First-principles data

With DFT (r2SCAN), we obtain for a Zn atom (bonded to 4 O; 3.13 Å from the defect) at an O vacancy (charge 0; the missing O was bonded to 3 In and 1 Zn; nearest metals In at 1.5 Å, In at 2.0 Å, In at 2.4 Å, Zn at 2.5 Å and Zn at 3.1 Å) in a-InGaZnO₄ (remark: such values missed their lab check; a learned potential made the glass) a quadrupole coupling C_Q of ⁶⁷Zn of -16.4 MHz and a field-gradient asymmetry η of 0.52.